{"formula": "the reaction TiCl4* + H* → TiCl3* + HCl* on Si/Ti-terminated Ti5Si3(0001)", "xc": "r2SCAN+rVV10//rev-vdW-DF2", "remark": "the same calculation in rev-vdW-DF2 missed its lab check; run without spin, with rev-vdW-DF2's change with spin added; the program warned about an electronic state; a much lower path may exist; the path's real top is probably higher; only an estimate, as no saddle converged", "activation barrier from the separately adsorbed reactants [eV]": 2.74}
{"formula": "clean (10-10) facet of AlN", "case": "ordered monolayer of the thiol C11H25NS (R-SH → RS* + H*, R = 11-aminoundecyl, H* on a surface anion), 2.59 molecules per nm², 2 per cell", "xc": "rev-vdW-DF2", "remark": "not checked against measurements", "reaction energy per molecule (from the uncoated surface and the gas, negative if favourable) [eV]": -3.92, "reaction energy per area (from the uncoated surface and the gas, negative if favourable) [eV/nm²]": -10.2}
{"formula": "Si-for-C substitution in the near-interface region of the Al2O3/4H-SiC(0001) stack", "case": "3.2 Å into the 4H-SiC from interface 2, the C face, (000-1), of 4H-SiC against Al2O3, at a site bonded to 4 Si", "xc": "TASK", "remark": "one site in one model; the same calculation in HSE06 missed its lab check", "transition level above valence band of 4H-SiC (+1/0) [eV]": 0.11, "transition level above valence band of 4H-SiC (0/-2) [eV]": 2.00}
{"formula": "a-InGaZnO (In:Ga:Zn = 1:4:1)", "case": "O atom (bonded to 3 Ga at 1.83 to 1.90 Å), defect-free, quenched sample 5", "xc": "LAK on r2SCAN geometries", "remark": "such values missed their lab check; a learned potential made the glass", "quadrupole coupling C_Q of ¹⁷O [MHz]": 5.22}
{"formula": "Hf_Ti-doped cubic SrTiO3 (Pm-3m) at 3.7% Ti-site occupancy (6.2×10^20 cm^-3)", "case": "periodic array of neutral dopants, at the undoped r2SCAN lattice, no spin-orbit coupling", "xc": "TASK on r2SCAN geometries", "remark": "the same calculation in HSE06 missed its lab check; forms that distort the whole host were lower", "theoretical change in the band gap on doping (between the host-like band edges) [eV]": 0.035}
{"formula": "gas-phase protolysis MoH2(EtCp)2 + HI → MoH(EtCp)2I + H2", "xc": "transition-state theory with Eckart tunneling on PW6B95-D3(BJ)//ωB97X-D3(BJ)", "remark": "the same calculation in ωB97M-V missed its lab check on rates", "log10 of the rate constant in cm³ molecule⁻¹ s⁻¹ (100 °C, high-pressure limit)": -21.8, "log10 of the rate constant in cm³ molecule⁻¹ s⁻¹ (200 °C, high-pressure limit)": -20.1, "log10 of the rate constant in cm³ molecule⁻¹ s⁻¹ (300 °C, high-pressure limit)": -18.9, "log10 of the rate constant in cm³ molecule⁻¹ s⁻¹ (400 °C, high-pressure limit)": -18.0}
{"formula": "interfacial Cl replacing Co in the CSL-matched interface of Ru(0001) with B20 CoSi(001)", "case": "one solute atom per 0.96 nm², matched at 5:15 surface cells, rotated by 11.6°, Ru strained by 2.5% and -1.4%", "xc": "DFT (PBEsol)", "remark": "the same calculation in r2SCAN missed its lab check; an idealized interface, with no sites tried inside the Ru; the interface was relaxed in a higher electronic state; the conductor would break within itself first", "Rice-Wang change in the work of separation per solute atom (negative if embrittling) (solute on the Ru fracture surface) [eV]": -4.98}
{"formula": "reaction Ru(hfac)2(CO)2* → Ru(CF3C(O)CC(CF3)O)(hfac)(CO)2* + H* on Ru(0001) precovered with 5.0 O per nm²", "case": "1.59 nm² cell, hfac: hexafluoroacetylacetonate", "xc": "harmonic transition-state theory on optB88-vdW//rev-vdW-DF2", "remark": "the same calculation in rev-vdW-DF2 missed its lab check on clean surfaces' barriers; the barrier may be too high, as the path starts above the reactants' lowest state; may be too fast, as any rise to the separated fragments isn't counted", "log10 of the forward rate constant in s⁻¹ (200 °C)": -1.1, "log10 of the forward rate constant in s⁻¹ (300 °C)": 1.3, "log10 of the forward rate constant in s⁻¹ (400 °C)": 2.9}
{"formula": "zinc interstitial in amorphous Ta75Si25", "case": "relaxed from the largest voids, mean over sites", "xc": "DFT (r2SCAN)", "remark": "a learned potential made the glass", "Bader charge of Zn (at rest) [e]": -0.69, "Bader volume of Zn (at rest) [Å³]": 13.8, "magnetic moment of Zn (at rest) [μB]": 0, "distance from Zn to its nearest atom (at rest) [Å]": 2.39}
{"formula": "gaseous Se(SiMe3)Cl", "case": "name: chloro(trimethylsilyl)selenium", "xc": "binary-encounter-Bethe (BEB) theory on G0W0 levels//ωB97X-D3(BJ)", "remark": "not checked against measurements", "electron-impact ionization rate coefficient (Maxwellian electrons, kT = 2 eV) [m³/s]": 6.9e-16, "electron-impact ionization rate coefficient (Maxwellian electrons, kT = 3 eV) [m³/s]": 5.2e-15, "electron-impact ionization rate coefficient (Maxwellian electrons, kT = 5 eV) [m³/s]": 3.2e-14, "electron-impact ionization rate coefficient (Maxwellian electrons, kT = 10 eV) [m³/s]": 1.6e-13}
{"formula": "one Pd atom replacing one Si atom 1.5 Å under the Si-terminated (111) face of CoSi2", "case": "Pd relaxes off the site", "xc": "RPBE on rescaled rev-vdW-DF2 geometries", "remark": "the same calculation in rev-vdW-DF2 missed its lab check on pure metals; the thin clean slab is slightly more stable with its upper planes slid", "substitution energy (Pd taken from solid Pd, Si returned to solid Si) [eV]": 0.29, "segregation energy (from the like site 6.1 Å deep, negative if this site is favored) [eV]": -0.48}
{"formula": "Zn-on-Hf substitutional defect near the amorphous HfO2/amorphous InGa3Zn2O8 heterointerface", "case": "2.5 Å into the amorphous HfO2 from interface 2, at a site bonded to 6 O", "xc": "DFT (r2SCAN)", "remark": "one site in one model; includes a wider rearrangement of the stack; involves a charge at which the stack's own anions bond to each other; not converged with the cell's size; the same calculation in HSE06 missed its lab check", "effective correlation energy U (charge +1) [eV]": -0.75, "effective correlation energy U (charge 0) [eV]": 1.29, "effective correlation energy U (charge -1) [eV]": -0.79}
{"formula": "a-Si3N4 with 4.3 NH2/nm² and 4.3 NH/nm²", "case": "C atom (bonded to 3 H and N; C-N 1.48 Å; one of 7 alike) of intact adsorbed Hf(NMe2)4, coverage 0.86 per nm²", "xc": "HSE06 ΔSCF on r2SCAN+rVV10 geometries", "remark": "not checked against measurements; one small patch, and a learned potential made the glass; the surface is metastable, as it has a lower form; a bond of the surface opens", "core-level C 1s binding-energy shift (relative to C bonded to 3 H and N in gaseous Hf(NMe2)4, a mean over 8 such atoms) [eV]": -1.02}
{"formula": "initial complex formed between Ru(CO)4 and HBr in the gas phase before the oxidative-addition step that yields RuHBr(CO)4", "case": "singlet", "xc": "ωB97X-D3(BJ)", "entropy at 298 K and 1 bar relative to the separated reactants [J/(mol K)]": -131.4, "total Hirshfeld charge on the first reactant's atoms [e]": -0.16}
{"formula": "hafnon (HfSiO4)", "case": "nearest-neighbor V_Hf–P_Si pair, charge 0, spin 1/2, about C1 symmetry", "xc": "r2SCAN on HSE06 geometries", "remark": "this charge is never the stable one", "net spin on all the Hf atoms [electrons]": -0.01, "net spin on all the O atoms [electrons]": 1.02, "net spin on all the P atoms [electrons]": 0.00, "net spin on all the Si atoms [electrons]": -0.01}
{"formula": "BP (F-43m) at 3.12% Be occupancy of the B site (1.3×10²¹ Be atoms per cm³)", "case": "periodic array of neutral dopants, at the undoped r2SCAN lattice, no spin-orbit coupling", "xc": "LAK on r2SCAN geometries", "remark": "not checked against measurements", "shift on doping of the lowest level into which the conduction band edge splits [eV]": 0.082, "spectral weight of the lowest level into which the conduction band edge splits [%]": 89, "shift on doping of the second-lowest level into which the conduction band edge splits [eV]": 0.207, "spectral weight of the second-lowest level into which the conduction band edge splits [%]": 9}